DFT results

At the r2SCAN+rVV10 level, a (110)-oriented surface of AcSCl in F-43m (another cut) shows a γ_surf of 0.6 J/m2.
According to r2SCAN meta-GGA, Zn12Ir3Ru in P-6m2 has a shear modulus G of 50 GPa and a Young's modulus E of 135 GPa.
According to G0W0 with the Bethe-Salpeter equation (from r2SCAN), Li8Na2O5 in I4/mmm has a computed G0W0+BSE optical gap of 6.34 eV, a lowest zero-momentum exciton energy EX (G0W0/BSE) of 6.34 eV and a computed electron–hole binding energy counted in the optical gap E_opt of 1.18 eV.
At the r2SCAN meta-GGA level, Rh5La6 in P-31c shows a formation energy of -0.8 eV/atom.
According to r2SCAN+rVV10, a neutral vacancy on the bismuth sublattice in BiLiTeSe in R3m (remark: unsure) has a net moment change per monovacancy (ΔM_vac) of 0.00 μ_B.
According to HSE06 hybrid DFT, NiNb3F18 in P-1 has a computed E_gap with SO coupling of 3.29 eV.
At the r2SCAN meta-GGA level, a (100)-oriented surface of RuAlLa2O6 in P2_1/c shows a γ_surf of 1.4 J/m2.
According to r2SCAN+rVV10, Ag12Cd6Sn4TaMoTe12Se12 in C2 has a shear modulus G of 11 GPa and a Young's modulus E of 30 GPa.
According to HSE06 hybrid DFT, Mn4Cu7KGe4Se16 in P1 has a computed E_gap of 1.3 eV.
At the r2SCAN+D4 level, Li2Bi2GaO10H5 in P1 shows a bulk modulus B0 of 70 GPa.
According to r2SCAN meta-GGA, a (110)-oriented surface of Ga2ZnGeAs4 in I-4 (remark: may be polar) has a γ_surf of 0.8 J/m2.
At the r2SCAN meta-GGA level, AlLi3GeO5 in Pna2_1 shows a crystallographic density Dx of 3.22 g/cm3, a formation energy ΔEcp relative to the most competing phases of -1 meV per atom and a cohesive energy per atom of 5.11 eV/atom.
According to r2SCAN+rVV10, VAl2Te4 in R-3m has a maximum local moment m_max of 2.53 μ_B, a magnetic polarization J of 0.00 T and a ferromagnetic stabilization energy relative to the lowest competing magnetic order of -12 meV per magnetic atom.
According to r2SCAN+rVV10, Zn6Zr2SrNa in R3m has a V/N of 22 Å³ per atom.
At the HSE06 hybrid DFT level, Zr9Si7O32 in I-42m shows a computed E_gap of 6.2 eV.
At the r2SCAN meta-GGA level, Sc15VRu8OsPt7 in Cm shows a V/N of 17 Å³ per atom.
According to HSE06 hybrid DFT, Nb3CsO8 in Pnma has a formation energy of -2.7 eV/atom.
According to r2SCAN meta-GGA, the (520) surface of SrPdSi in P213 has a γ_surf of 1.1 J/m2.
At the RPBE level, a (10-12)-oriented surface of ZrPa2N3 in P-3m1 shows an adsorption energy of NH calculated with the RPBE functional of -0.46 eV, an adsorption energy of NH2 calculated with the RPBE functional of -0.98 eV and a DFT-RPBE adsorption energy of NH relative to that of NH2 of 0.52 eV.
According to DD-r2SCANH with spin-orbit coupling, Mg3BaGeN4 in I4/m has a computed E_gap of 3.8 eV.
According to r2SCANh, Ta2VO6 in P42/mnm has a computed E_gap of 1.3 eV.
According to r2SCAN meta-GGA, a (21-31)-oriented surface of Ga8YLa7O24 in R32 has a γ_surf of 1.3 J/m2.
At the r2SCAN meta-GGA level, V4SnO12 in R-3 shows a stabilization energy due to electron self-trapping of 0.51 eV, an energy of the self-trapped electron level below the conduction band edge of 1.10 eV and an energy level below the CBM of an electron self-trapped on V of 1.10 eV.
According to r2SCAN+rVV10, CdMgYKSeS3 in R3m has a crystallographic density Dx of 3.58 g/cm3, a formation energy ΔEcp relative to the most competing phases of 33 meV per atom and a cohesive energy per atom of 4.22 eV/atom.